Computed values

Within r²SCAN, Tc₂VTa [Fm-3m, #225] is found to have a net magnetic moment μ of 0.0 μ_B/atom. Cu₂KSe₂ [I4/mmm, #139] was studied in GGA-PBEsol, where its net magnetic moment μ equals 0.0 μ_B/atom. Ge₂Se₃Cl₂ [Cm, #8] was studied in r²SCAN, where its net magnetic moment μ equals 0.0 μ_B/atom. Within r²SCAN, Rh₂Zr₃ [P6₃mc, #186] is found to have a net magnetic moment μ of 0.0 μ_B/atom. Within r²SCAN, ordered K₀.₅Li₀.₅Bi [P4/mmm, #123] is found to have a net magnetic moment μ of 0.0 μ_B/atom. Within r²SCAN, Lu2NiBeB8 [Amm2] is found to have a net magnetic moment μ of 0.1 μ_B/atom. Within r²SCAN, TiBeB4 [P6/mmm] is found to have a net magnetic moment μ of 0.0 μ_B/atom. Within HSE, MgAgAs [F-43m] is found to have a net magnetic moment μ of 0.0 μ_B/atom. Nb₂ZnS₄ [F-43m, #216] was studied in r²SCAN, where its net magnetic moment μ equals 0.0 μ_B/atom. InAlAs2 [R3m] was studied in r2SCAN+rVV10, where its net magnetic moment μ equals 0.0 μ_B/atom. aluminium antimonate [P2₁2₁2, #18] was studied in HSE, where its net magnetic moment μ equals 0.0 μ_B/atom. Within BEEF-vdW, TiTa2 [I4/mmm] is found to have a net magnetic moment μ of 0.0 μ_B/atom. TaDyPb₂O₆ [C2/c, #15] was studied in r²SCAN (remark: 4f moments left out), where its net magnetic moment μ equals 0.0 μ_B/atom. W₂Mg₃Ca₃O₁₂ [R3, #146] was studied in r²SCAN, where its net magnetic moment μ equals 0.0 μ_B/atom. BePd₂Li [Fm-3m, #225] was studied in r²SCAN, where its net magnetic moment μ equals 0.0 μ_B/atom. Within HSE, KSi₂N₃ [C2/c, #15] is found to have a net magnetic moment μ of 0.0 μ_B/atom. Within r²SCAN, In₂Mg [P-3m1, #164] is found to have a net magnetic moment μ of 0.0 μ_B/atom. In5N3 [P3m1] was studied in r2SCAN+rVV10, where its net magnetic moment μ equals 0.0 μ_B/atom. defect chalcopyrite cadmium indium telluride was studied in r2SCAN+rVV10, where its net magnetic moment μ equals 0.0 μ_B/atom. Within DFT-LDA, YSbTe₄ [P4/nmm, #129] is found to have a net magnetic moment μ of 0.0 μ_B/atom. SnGeF4 [P21] was studied in rev-vdW-DF2, where its net magnetic moment μ equals 0.0 μ_B/atom. Within r²SCAN, K2GeF6 [P-3m1] is found to have a net magnetic moment μ of 0.0 μ_B/atom. ZrGeTe3Se [P21/m] was studied in r2SCAN+rVV10, where its net magnetic moment μ equals 0.0 μ_B/atom. Within r2SCAN+D4, silver monoiodide [R3m, #160] is found to have a net magnetic moment μ of 0.0 μ_B/atom.